First-principles data

crystal  space group  functional  result
LiMn3F7  Cmcm  r2SCAN+U shifted to the HSE06 gap  long-wavelength index of refraction 1.51; electronic contribution to the dielectric constant 2.27; refractive index at a wavelength of 589 nm 1.52; long-wavelength refractive-index anisotropy 0.008; birefringence Δn at 589 nm 0.008; Vd 72
AgInTeSe  I212121  r2SCAN+rVV10 shifted to the HSE06 gap  long-wavelength index of refraction 2.89; electronic contribution to the dielectric constant 8.36; refractive index at a wavelength of 589 nm 3.18; long-wavelength refractive-index anisotropy 0.029; birefringence Δn at 589 nm 0.081; direct-transition absorption onset at α = 1 × 10⁴ cm⁻¹ 1.02 eV
C31H16BF13N2  P1  r2SCAN+rVV10 shifted to the HSE06 gap  long-wavelength index of refraction 1.89; electronic contribution to the dielectric constant 3.58; long-wavelength refractive-index anisotropy 0.432; birefringence Δn at 589 nm 3.437; direct-transition absorption onset at α = 1 × 10⁴ cm⁻¹ 2.04 eV; computed onset energy in excess of the band gap Eg 0.00 eV
Rb2PbMgF6  Fm-3m  r2SCAN shifted to the HSE06 gap with spin–orbit coupling  long-wavelength index of refraction 1.57; electronic contribution to the dielectric constant 2.46; refractive index at a wavelength of 589 nm 1.59; Vd 45; direct-transition absorption onset at α = 1 × 10⁴ cm⁻¹ 6.07 eV; computed onset energy in excess of the band gap Eg 0.28 eV